Relaxed structures from a DFT study of an O vacancy holding one H in amorphous In-Sn oxide (In:Sn = 1:1)

They can include metastable forms and reference structures, such as a clean host or a free molecule. Learned potentials proposed many of the starting structures, and made any amorphous part.

A periodic cell (HIn28O97Sn28, charge +1), relaxed in HSE06:
154
Lattice="12.5843 0 0 0 12.5843 0 0 0 12.5843" pbc="T T T"
Sn 2.783 5.123 0.146
O 10.097 11.602 0.104
O 6.994 4.527 0.235
Sn 10.486 7.401 0.187
O 8.562 1.829 0.258
In 11.904 10.476 0.363
In 9.004 4.065 0.705
Sn 10.395 0.851 0.921
O 11.796 3.244 0.96
O 2.131 3.392 1.027
In 8.58 10.534 1.037
O 1.271 10.603 0.983
O 5.101 2.802 1.093
O 6.502 7.373 1.128
In 4.452 7.781 1.144
O 12.264 0.199 1.247
Sn 6.609 1.359 1.153
O 1.275 5.833 1.315
O 9.893 5.862 1.344
O 9.146 8.481 1.325
O 11.845 8.329 1.462
O 4.675 10.937 1.467
O 7.335 12.144 1.548
O 2.411 0.302 1.643
O 4.229 5.561 1.772
In 3.419 2.029 1.89
Sn 6.034 4.427 2.014
O 2.9 8.673 2.122
Sn 2.851 10.699 2.146
Sn 0.545 4.057 2.232
In 1.034 7.657 2.384
O 7.134 9.692 2.383
O 7.196 2.776 2.516
O 9.698 3.602 2.588
Sn 7.743 7.777 2.706
O 10.106 10.717 2.667
O 9.69 0.879 2.758
O 5.451 0.732 2.938
O 7.344 5.699 3.017
Sn 6.195 11.337 3.04
In 0.665 0.237 3.092
In 10.708 8.875 3.263
O 12.086 5.31 3.364
Sn 10.137 5.36 3.375
O 0.522 2.321 3.509
O 2.185 4.238 3.627
O 9.548 7.251 3.698
O 2.135 11.395 3.822
O 5.107 4.082 3.882
Sn 3.578 5.615 3.889
O 0.079 9.063 3.877
O 3.234 1.854 3.951
In 8.654 2.496 4.015
O 1.942 6.822 4.027
O 4.888 7.049 4.094
O 4.807 10.416 4.19
Sn 9.927 12.021 4.194
O 7.739 11.749 4.432
Sn 5.108 1.998 4.59
O 7.219 8.078 4.617
O 11.924 12.43 4.591
Sn 1.797 2.802 4.988
O 9.362 4.38 5.025
In 6.58 6.094 4.961
O 9.606 1.15 5.328
O 6.914 1.892 5.385
O 10.473 10.299 5.375
In 5.447 8.845 5.456
O 11.873 6.947 5.564
In 3.234 11.141 5.602
O 4.619 0.218 5.735
Sn 1.177 6.253 5.783
Sn 12.573 9.42 5.798
H 11.441 2.805 5.988
O 0.728 4.219 5.969
O 3.133 5.564 5.967
O 1.808 1.265 6.331
O 6.919 4.67 6.343
O 1.131 10.978 6.272
In 6.825 12.372 6.258
O 4.327 2.797 6.402
O 1.418 8.15 6.463
Sn 0.062 0.067 6.767
O 9.017 6.889 6.767
O 5.836 7.103 6.795
O 3.827 9.43 6.763
O 11.561 2.448 6.883
O 6.266 10.455 6.873
Sn 8.82 4.805 6.954
Sn 9.734 1.3 7.299
Sn 10.961 6.937 7.295
In 9.709 10.359 7.314
O 11.381 8.946 7.422
O 8.639 12.184 7.427
Sn 3.796 1.156 7.458
In 6.352 3.017 7.487
O 10.732 4.931 7.531
O 8.521 2.873 7.571
In 4.401 5.744 7.59
O 5.925 1.012 7.947
Sn 12.578 3.979 7.869
O 0.472 5.998 8.005
O 3.462 11.826 7.969
In 7.412 7.516 8.175
In 2.112 8.475 8.352
Sn 4.953 10.211 8.368
O 1.777 3.371 8.493
O 8.469 9.294 8.547
O 0.65 0.279 8.769
O 5.323 4.344 8.762
O 8.174 5.576 8.85
O 0.717 10.041 8.795
O 3.26 6.811 8.904
O 10.256 1.506 9.199
O 5.889 8.582 9.178
O 10.933 7.221 9.296
O 3.86 1.696 9.435
O 10.503 10.796 9.371
O 3.408 9.614 9.586
In 2.031 11.442 9.594
Sn 11.77 9.162 9.721
O 11.869 4.242 9.76
In 8.095 10.796 9.945
O 5.831 11.294 9.899
In 11.53 0.002 9.975
In 5.951 0.879 10.087
O 0.847 7.911 10.13
Sn 2.594 3.031 10.237
In 9.71 5.629 10.227
Sn 0.261 6.07 10.157
O 7.063 2.704 10.293
O 8.055 0.207 10.386
In 4.309 7.752 10.435
Sn 8.931 1.958 10.75
In 6.023 4.465 10.814
O 6.062 6.55 10.869
O 1.455 4.745 11.135
O 0.169 11.476 11.209
O 1.265 1.927 11.255
O 9.588 3.819 11.267
O 3.053 11.893 11.332
O 3.951 4.032 11.362
O 8.847 7.06 11.53
O 10.879 1.424 11.594
In 12.163 3.219 11.576
O 11.434 6.031 11.609
O 11.121 9.018 11.612
O 7.782 9.807 11.741
Sn 7.076 7.947 11.875
In 4.9 11.111 11.928
O 5.164 8.977 12.018
O 5.644 0.536 12.14
O 3.362 6.92 12.142
In 1.429 0.092 12.412
